Computed values

Q: What does HSE12s give for Hf4Zr4Ir4Co3Ni (space group P-43m, #215) (remark: not the ground state; doubtful: it includes the strain energy of another functional's geometry)?
A: The formation energy referenced to the F-43m phases of HfZrIrCo and HfZrIrNi is 0.731 meV/atom.